- Zr4C3S (P6_3/mmc), face: (0 0 1), rich: S: DFT-r2SCAN γ_(001) (most stable termination, S-rich limit) 1.49 J/m2